Simulation summary

PdAg$_{10}$Sb [C2/m, No. 12]
functional: DFT (PBEsol)
magnetic moment: 0.00 μB/atom

Fe$_2$AlSi$_2$ [P-3m1, No. 164]
functional: a learned potential, on a structure that the potential relaxed and DFT didn't
volume by a learned potential, on a structure that it relaxed and DFT didn't: 12.47 Å³ per atom
formation energy by a learned potential, on a structure that it relaxed and DFT didn't: -0.201 eV per atom
energy above rivals by a learned potential, on a structure that it relaxed and DFT didn't: 185 meV per atom

Si: silicon with 2 C and 1 Ni added, and 1 Si removed, structure b2366e
functional: PBEsol
energy from the start: -1.67 eV

ScPdAs [P4/nmm, No. 129], (111) face
functional: r2SCAN+rVV10
surface energy: 1.35 J/m2

SrBe$_2$N$_2$ [I4/mcm, No. 140], (001) face
functional: r2SCAN+rVV10
surface energy: 1.29 J/m2

Pa$_3$O$_4$N$_2$Br [R-3m, No. 166], (0001) face
functional: DFT (PBE)
surface energy: 0.26 J/m2

NbSe$_2$Br$_2$ [P-1, No. 2]
functional: HSE06+D3
calculated band gap: 1.76 eV

Na3WO4Cl [P21]
functional: DFT (r2SCAN)
formation energy: -2.24 eV/atom

calcite CaCO$_3$ [R-3c, No. 167]
functional: r2SCAN+rVV10
hole self-trapping energy: 0.89 eV
depth of the self-trapped hole's level: 2.07 eV

ThRh$_2$Ge$_2$ [I4/mmm, No. 139]
functional: DFT (r2SCAN)
magnetic moment: 0.00 μB/atom

calcite-type InBO$_3$, (10-14) face
functional: r2SCAN+rVV10
surface energy: 1.10 J/m2

ZnTe, doped with 10^17.5 cm⁻³ As, grown at 320 °C with anion share 0
functional: HSE (33% exact exchange) with PBEsol spin-orbit shift
acceptor level: 0.0481 eV